DFT results

GGA-PBEsol predicts that L12 HfRh3 (at 15 GPa) (remark: without LO-TO splitting) has a highest Γ-point phonon frequency of 242 cm⁻¹.
PBE+D3(BJ) gives AgInSSe (P3m1) a formation enthalpy of -0.30 eV atom⁻¹.
LDA predicts that ScGe2SbTe5 (P3m1) has a calculated band gap of 0.38 eV.
GGA-PBEsol predicts that TiNbCSi (R3m) has an a of 3.049 angstrom, a c-axis length of 19.84 angstrom, a calculated density of 5.640 g/cm^3 and an average distance from each atom to its closest neighbor of 2.271 angstrom.
r²SCAN predicts that Al2PAs (R3m) has a calculated direct gap E_g,dir of 2.619 eV.
PBE+U gives Li2FeHfF8 (I-4) an a of 5.067 angstrom and a c-axis length of 10.26 angstrom.
GGA-PBEsol predicts that ordered Cd2Sn0.5Si0.5O4 (I-4) has an a of 7.634 angstrom, a c-axis length of 6.958 angstrom, a calculated density of 5.933 g/cm^3, an average distance from each atom to its closest neighbor of 1.917 angstrom, a min. Si–1NN distance of 1.657 angstrom and a largest Si–ligand distance in the first coordination shell of 1.657 angstrom.
LDA gives SnPtS4 (P2/m) (remark: without LO-TO splitting) a highest Γ-point phonon frequency of 343 cm⁻¹.
PBE+D3(BJ) gives WMo3S4Se4 (Cm) (+3% uniaxial strain along [001]) a volume per atom of 19.0 Å3/atom.
SevenNet-l3i5 (machine-learned potential) gives ordered Sc0.5Ga0.5N (P4/mmm) a volume per atom of 10.8 Å3/atom.
GGA-PBEsol gives Al2CS (R3m) a directional harmonic mean hole mass ⟨1/m_h*⟩⁻¹ of 0.479 m0.
AM05 gives CsPbBr2Cl (P4/mmm) (+2% biaxial strain in the (110) plane) a lowest zone-center optical phonon frequency (negative if imaginary) of -33.98 cm⁻¹.
r²SCAN gives Ba2TiSnO6 (P4/mmm) a volume per atom of 13.5 Å3/atom.
GGA-PBEsol gives ordered MgGe0.5Si0.5N2 (Pc) (at 5 GPa) a calculated direct gap E_g,dir of 3.813 eV.
GGA-PBEsol gives BiCrO3 (R32) (-3% uniaxial strain along [0001], other dimensions held) an average distance from each atom to its closest neighbor of 2.050 angstrom, a min. Bi–1NN distance of 2.250 angstrom and a largest Bi–ligand distance in the first coordination shell of 2.460 angstrom.
As measured, CaSnO3 (orthorhombic perovskite) has a band gap of 4.4 eV. revTPSS predicts that cubic perovskite CaSnO3 has a calculated band gap of 1.65 eV.